First-principles data

Q: What does ωB97M-V//ωB97X-D3(BJ) give for the gas-phase dissociation Se(NHMe)(NEtMe)⁻ (in loosely held pieces) → Se(NEtMe)⁻ + NHMe (remark: not checked against measurements; the ion is at best metastable)?
A: The energy of dissociation at 0 K is 0.41 eV.

Task: estimate the r²SCAN+rVV10 result for a lone Al adatom on biaxially stretched single-layer WS₂ (1.5% tensile strain) (remark: this method missed its lab check on metal adatoms; may depend on the cell and k-mesh).
Answer: adatom adsorption energy E_ads (gas-phase atom as zero, negative if bound) -1.217 eV

Q: What does r²SCAN+rVV10 give for one CO2 molecule in As₂Se₃ glass (TS geometry at one supercell's bottleneck, centred 1.46 Å from the nearest atom of the empty host, with a closest C–Se contact of 2.87 Å) (remark: a learned potential made the glass; a lower path may be missing; the top is approximate, as no saddle converged)?
A: The highest harmonic eigenfrequency of the guest with the glass immobilised is 2360 cm^-1, the 2nd highest harmonic frequency from the guest-only partial Hessian is 1330 cm^-1, the 3rd highest harmonic vibrational wavenumber of the guest in the rigid glass is 600 cm^-1, the 4th highest harmonic frequency of the guest (host atoms fixed) is 470 cm^-1, the 5th highest harmonic frequency of the guest (host atoms fixed) is 200 cm^-1 and the 6th highest harmonic frequency of the guest (host atoms fixed) is 170 cm^-1.

Task: estimate the r²SCAN on r²SCAN+rVV10 geometries result for a surface Mo atom (bonded to 10 Mo, and to 2 C of the adsorbate; 0.1 Å above the adsorbate-free surface's top heavy atom; one of 2 alike) beside intact adsorbed SiPh(OMe)3 on pristine Mo(110) (adsorbate coverage of 0.65 per nm²).
Answer: initial-state Bader charge of Mo (no core hole) 0.29 e and Q_Bader of Mo (final state, incl. core-hole charge) -0.17 e